Computed values

When DyCu(TeO3)2Cl (P21/c) is calculated with HSE06 hybrid DFT (remark: 4f levels left out), the calculated smallest direct band-gap energy E$_{g}$,dir is 3.88 eV.